DFT results

formula & symmetry & theory & C$_{abs}$/V of a small sphere in water (400–700 nm) [μm²/μm³] & C$_{abs}$/V of a small sphere in water (700–1350 nm) [μm²/μm³] \\
\hline
BaCaAu2Ge2 & P-3m1 & r²SCAN & 16 & 8.2 \\
Sr$_{2}$Ni$_{2}$Zn$_{15}$ & R$\bar{3}$m, #166 & r²SCAN & 15 & 3.5 \\
BaNb3S6 & P63/mcm & r²SCAN & 7.4 & 0.34 \\
La2Cu4AsP3 & P-4m2 & r²SCAN & 12 & 6.8 \\